Simulation summary

* hexagonal YCuSi (No. 187): GGA-PBEsol 300 K nanowire resistivity for a square cross section 8 nm on a side 27.1 μΩ-cm
* tetragonal Pt4SiH2 (No. 123): GGA-PBEsol 300 K nanowire resistivity for a square cross section 8 nm on a side 10.5 μΩ-cm
* tetragonal SrRh2P2 (No. 139): GGA-PBEsol 300 K nanowire resistivity for a square cross section 8 nm on a side 46.3 μΩ-cm
* hexagonal TiWC2 (No. 194): GGA-PBEsol 300 K nanowire resistivity for a square cross section 8 nm on a side 78.6 μΩ-cm
* CaRuGe (P4/nmm): GGA-PBEsol 300 K nanowire resistivity for a square cross section 8 nm on a side 61.2 μΩ-cm
* Mg2Ti4C3O3 (P-3m1): GGA-PBEsol 300 K nanowire resistivity for a square cross section 8 nm on a side 28.2 μΩ-cm
* tetragonal LaIrIn5 (No. 123): GGA-PBEsol 300 K nanowire resistivity for a square cross section 8 nm on a side 26.6 μΩ-cm
* KPtC6Sb2 (P3m1): GGA-PBEsol 300 K nanowire resistivity for a square cross section 8 nm on a side 32.2 μΩ-cm
* LiLuPd2 (P4/mmm): GGA-PBEsol 300 K nanowire resistivity for a square cross section 8 nm on a side 15.4 μΩ-cm
* trigonal TcRh3 (No. 164): GGA-PBEsol 300 K nanowire resistivity for a square cross section 8 nm on a side 12.3 μΩ-cm
* LiCa2Pd2 (Immm): GGA-PBEsol 300 K nanowire resistivity for a square cross section 8 nm on a side 13.1 μΩ-cm
* tetragonal Pd5CdP (No. 123): GGA-PBEsol 300 K nanowire resistivity for a square cross section 8 nm on a side 21.2 μΩ-cm
* Li2PtGe (F-43m): GGA-PBEsol 300 K nanowire resistivity for a square cross section 8 nm on a side 22.6 μΩ-cm
* cubic ThRuBi (No. 216): GGA-PBEsol 300 K nanowire resistivity for a square cross section 8 nm on a side 145.6 μΩ-cm
* rhombohedral ScHfBeAl3 (No. 166): GGA-PBEsol 300 K nanowire resistivity for a square cross section 8 nm on a side 59.0 μΩ-cm
* tetragonal RaAuH2 (No. 140): GGA-PBEsol 300 K nanowire resistivity for a square cross section 8 nm on a side 48.0 μΩ-cm
* tetragonal BiThTe (No. 129): GGA-PBEsol 300 K nanowire resistivity for a square cross section 8 nm on a side 30.0 μΩ-cm